BiSeBr (P3m1) | rev-vdW-DF2 | onset of strong absorption (10 per μm): 2.115 eV | reflectance at 589 nm: 37.77 % | refractive index at 589 nm: 4.135 | extinction coefficient at 589 nm: 0.458 | refractive index at 193 nm: 0.632 | extinction coefficient at 193 nm: 1.333
IAtCl2 (P-1, no. 2) | r2SCAN+D3(BJ) | formation energy: -0.39 eV per atom
Na3RhO4 (I4/mmm, no. 139) | MACE-MPA-0 (machine-learned potential) | lowest optical phonon at the zone centre (negative if imaginary): -107.2 cm⁻¹
Ti3RuCoCu (I4/mmm, no. 139), I4/mmm chemical order, 100% hetero-pairs | PBEsol | formation energy: -0.39 eV per atom
MoAu5 (Cmmm, no. 65) | WC (remark: not the ground state) | magnetic moment: 0.35 μB per atom
dizirconium silicide (Zr2Si) (I4/mcm, no. 140), uniaxial strain ε = -1.2% along [110] | v2-sregTM | calculated band gap: 0.00 eV; vs experiment: unstrained Zr2Si (tetragonal, I4/mcm): band gap = 0 eV (metallic, no gap)
Pd4Te3SeCl8 (Cm) | r2SCAN+D3(BJ) | mean distance from the Cl site to its first shell of neighbours: 2.661 Å
Ba6ZrO8 (Fm-3m) | HSE06 | calculated band gap: 4.03 eV